- H at the Cu(111)/TaN(0001) coincidence interface with N-terminated WC-type TaN, 0.66 nm² of interface per solute atom, surface cell ratio 4:3, relative rotation 30°, residual TaN strain -0.6% / -0.6%: PBEsol (remark: the same calculation in r2SCAN missed its lab check; an idealized interface, with no sites tried inside the TaN; the fracture surfaces are metastable) Rice-Wang embrittlement energy per solute atom, signed negative for embrittlers and positive for cohesion enhancers, solute ending up on the Cu fracture surface -0.73 eV
- indium phosphide [F-43m], B substituting for In at the P core of the Lomer edge dislocation, Burgers vector 1/2⟨110⟩, line along ⟨110⟩, glide plane (001), core structure: 5/7 ring, one defect per 16.7 Å of line: HSE06 on r2SCAN geometries (remark: the same calculation in r2SCAN missed its lab check in Si; the crystal between the cell's cores is strongly sheared) dislocation binding energy for a Fermi level 0.44 eV above the valence band maximum, positive if attractive 1.55 eV, dislocation binding energy for a Fermi level 0.91 eV above the valence band maximum, positive if attractive 1.55 eV
- polar orthorhombic (Pca21) HfO2 with Co on 6.25% of the cation sites and compensating vacancies on 3.12% of the O sites, 0 GPa, one Hf30Co2O62 quasirandom supercell, lowest of the unconstrained ferroelectric switching paths found, 32 formula units: PBEsol (remark: not checked against measurements) polarisation switching barrier 33.7 meV per formula unit
- uncovered W(110) vs. NH2/NH-terminated amorphous Si3N4 (4.3 and 4.3 per nm² respectively), initial uptake of MoCl5 after the inhibitor trichloro(propyl)silane (100 Pa; a layer with a one-molecule gap in each cell wherever it stays), partial pressure of the precursor: 10 Pa: transition-state theory on optB88-vdW//r2SCAN+rVV10 (no better than guessing on published processes) (remark: r2SCAN+rVV10 missed its lab check on sticking probabilities; first steps on ideal surfaces, not a film's selectivity; one patch of a glass that a learned potential made; the slab has a lower form; this approach missed its lab check on selectivity; uptake on Si3N4 is rough; uptake on W(110) is rough) log10 of the uptake selectivity for W(110) over Si3N4 (ratio of rates) at 250 °C 10.2
- amorphous InGaZnO_x (In/Ga/Zn molar ratio 5/1/6), O atom (neighbours Zn at 1.96 Å (which has 3 O), Zn at 1.97 Å (4 O), In at 2.11 Å (5 O), In at 2.16 Å (5 O); 2.71 Å from the defect) at an O vacancy (charge 0; the missing O was bonded to 2 In and 2 Zn; nearest metals Zn at 1.7 Å, In at 1.8 Å, In at 2.0 Å, Zn at 2.4 Å and Zn at 3.1 Å): HSE06 on r2SCAN geometries (remark: such values missed their lab check; a learned potential made the glass) ¹⁷O QCC (C_Q) 2.07 MHz, asymmetry parameter of the nuclear quadrupole interaction 0.73
- 4H-silicon carbide, Pd_C defect, 4H polytype, C(h) site, q = +2, no phonon-carrier scattering, defect concentration 1×10²⁰ cm⁻³, directionally averaged: HSE06 (partly with r2SCAN force constants) + T-matrix and Boltzmann transport (remark: the same calculation in r2SCAN missed its lab check on dopants that give free carriers; the defect's scattering is probably a little low; from a small supercell, whose images affect the defect strongly) loss of lattice thermal conductivity (LTC) at 300 K 65 %, defect-induced thermal resistivity at 300 K 3.9 m K/kW
- the aqueous oxidation of the Si-H bond of SiH(SiH3)2-H (a cluster model of silicon) by H2O2 with HCl, 3 further explicit waters, etchant at 1 mol/L, its parts already together, one-step oxidation: ωB97M-V/SMD//B3LYP-D4 (remark: this method missed its lab check; probably too high, as this functional overestimates saddles with a long O-O bond) gas-phase electronic contribution to the activation free energy at 25 °C 64.9 kJ mol⁻¹, implicit solvation term in ΔG‡ (25 °C) 32.9 kJ mol⁻¹, ΔZPVE term in ΔG‡ (25 °C) -6.0 kJ mol⁻¹, ΔH‡_thermal (25 °C, excl. ZPE) 2.7 kJ mol⁻¹, entropic contribution (−TΔS‡) to the Gibbs free energy of activation at 25 °C 45.8 kJ mol⁻¹
- Ir-Al compound IrAl [Pm-3m], glide by [001] on the (110) slip plane: RPBE on r2SCAN geometries (remark: not checked against measurements) unstable SFE with out-of-plane relaxation only 1620 mJ/m²